First-principles data

a regular Ge-Ge bond near the interface of GeO2 on Ge(001) (model 2), 0.0 Å into the Ge from interface 1, total charge +1, reaction: Ge-H-Ge → Ge-Ge + H on a nearby anion
functional: r²SCAN
remark: one path at one site in one model; not checked against measurements
forward barrier: 1.30 eV

model 3 of an O vacancy near the interface of SiO2 on polar 4H-SiC faces, 0.6 Å into the amorphous SiO2 from interface 2, the C face, (000-1), of 4H-SiC against SiO2, total charge 0, reaction: Si-C + HF → Si-F + H-C
functional: HISS
remark: one path at one site in one model; an end point may not be fully relaxed; may include a change elsewhere in the stack; not checked against measurements
forward barrier: 2.71 eV
reverse barrier: 3.58 eV
reaction energy (final less initial state): -0.87 eV

regular Si-O bond near the interface of SiO2-covered polar GaN faces, 1.3 Å into the amorphous SiO2 from interface 1, the Ga face, (0001), of GaN against SiO2, total charge 0, reaction: Si-O + NH3 → Si-NH2 + H-O
functional: r²SCAN
remark: one path at one site in one model; not checked against measurements
forward barrier: 3.36 eV
reverse barrier: 2.99 eV
reaction energy (final less initial state): 0.37 eV

gallium dangling bond back-bonded to three arsenic atoms near the interface of Al2O3 with the (110) surface of In0.5Ga0.5As, 1.2 Å into the In0.5Ga0.5As from interface 1, the upper (110) face of In0.5Ga0.5As against Al2O3, total charge +1, reaction: Ga-H + H in a bond of the channel → bare Ga + H2
functional: HSE
remark: one path at one site in one model; the bonds that change differ from those named; the reactants have a lower arrangement; not checked against measurements
forward barrier: 0.75 eV
reaction energy (final less initial state): -0.51 eV

Si dangling-bond defect of the Si_2O≡Si type near the interface of HfSiO4 on Si(001), 0.6 Å into the Si from interface 2, the lower (001) face of Si against HfSiO4, total charge 0, reaction: Si-H + HF → Si-F + H2
functional: r2SCAN+rVV10
remark: one path at one site in one model; an end point may not be fully relaxed; more than one step, with one saddle converged; HSE06 and r2SCAN have different tops; not checked against measurements
forward barrier: 1.41 eV
reverse barrier: 2.19 eV

intact Si-O bond near the SiO2/Si interface on the (001) face, 0.5 Å into the Si from interface 1, total charge 0, reaction: Si-O + H2O → Si-OH + H-O
functional: RPBE
remark: one path at one site in one model; not checked against measurements
forward barrier: 1.37 eV
reverse barrier: 0.60 eV
reaction energy (final less initial state): 0.77 eV

an O vacancy near the interface of amorphous SiO2 on β-Ga2O3(-201), 5.1 Å into the amorphous SiO2 from interface 1, total charge 0, reaction: Si-Si + H2 → Si-H + H-Si
functional: HSE
remark: one path at one site in one model; the reactants have a lower arrangement; not checked against measurements
forward barrier: 1.78 eV
reaction energy (final less initial state): -0.83 eV

N DB with three Ga back bonds near the Al2SiO5/(0001) GaN interface, 1.0 Å into the GaN from interface 2, the N face, (000-1), of GaN against Al2SiO5, total charge 0, reaction: N-H + H′2 → N-H′ + HH′
functional: r²SCAN
remark: one path at one site in one model; not checked against measurements
forward barrier: 2.15 eV
reverse barrier: 2.15 eV
reaction energy (final less initial state): 0.00 eV

a Ge dangling bond (backed by two Si and one Ge) near the interface of SiO2 on relaxed Si0.75Ge0.25(001), 0.9 Å into the Si0.75Ge0.25 from interface 1, total charge 0, reaction: Ge• + HF → Ge-F + H
functional: r2SCAN+rVV10
remark: one path at one site in one model; the released atom ends up bonded, not free; not checked against measurements
forward barrier: 1.25 eV

near-interface O vacancy in a-Al2O3/β-Ga2O3(-201), 0.7 Å into the amorphous Al2O3 from interface 2, total charge +2, reaction: H in the O vacancy + H on a nearby anion → the vacancy + H2
functional: HSE
remark: one path at one site in one model; the reactants have a lower arrangement; not checked against measurements
forward barrier: 0.57 eV
reaction energy (final less initial state): 0.43 eV

gallium dangling bond back-bonded to three arsenic atoms near the interface of HfO2 with the (110) surface of GaAs, 1.0 Å into the GaAs from interface 1, the upper (110) face of GaAs against HfO2, total charge +1, reaction: Ga-H + H on an anion → bare Ga + H2
functional: r²SCAN
remark: one path at one site in one model; the reactants have a lower arrangement; not checked against measurements
forward barrier: 0.44 eV
reaction energy (final less initial state): 0.13 eV

threefold-coordinated Si atom with one dangling bond and three N neighbours, near the interface between Si3N4 and the polar faces of Al0.25Ga0.75N, 5.1 Å into the amorphous Si3N4 from interface 2, the N face, (000-1), of Al0.25Ga0.75N against Si3N4, total charge 0, reaction: Si-H → bare Si + H on a nearby anion
functional: HSE
remark: one path at one site in one model; not checked against measurements
forward barrier: 2.10 eV
reverse barrier: 0.69 eV
reaction energy (final less initial state): 1.41 eV

a regular Si-O bond near the interface of orthorhombic Hf0.5Zr0.5O2(100) on amorphous SiO2, 0.1 Å into the amorphous SiO2 from interface 2, total charge 0, reaction: among the atoms of Si-O + H2, a step that breaks Si-O and H-H and forms Zr-O, Si-H and O-H
functional: HISS
remark: one path at one site in one model; a more direct path may be much lower; not checked against measurements
forward barrier: 2.74 eV
reverse barrier: 0.89 eV

regular Si-Si bond near the SiO2/relaxed Si0.5Ge0.5(001) interface, 0.7 Å into the Si0.5Ge0.5 from interface 2, total charge 0, reaction: Si-Si + HF → Si-F + H-Si
functional: HSE
remark: one path at one site in one model; not checked against measurements
forward barrier: 1.65 eV
reverse barrier: 1.74 eV
reaction energy (final less initial state): -0.09 eV